The band of the O-H stretch of weakly hydrogen-bonded OH bonded to Si (one mode per cell) at the reacting site before the step O-H* + SiH3(NiPr2) → O-SiH3* + HNiPr2 on α-cristobalite SiO<sub>2</sub>(101) surface with 4.9 single silanol groups per nm² (1.6 nm² cell) was studied in DFT-PBEsol (remark: not checked against measurements), where its I<sub>IR</sub> per cell (E ⊥ surface) equals 15 km/mol.
Within DFT-PBEsol, the band of the symmetric Si-C stretch of CH3 bonded to Si (one mode per cell) at the reacting site after the step O-H* + SiMe3(NMe2) → O-SiMe3* + HNMe2 on (OH + H)/Ge(100)-(2×1) with one pair on every dimer and all pairs oriented alike along the row (1.3 nm² cell) (remark: not checked against measurements; the product may have lower forms) is found to have an I<sub>IR</sub> per cell (E ⊥ surface) of 0.1 km/mol.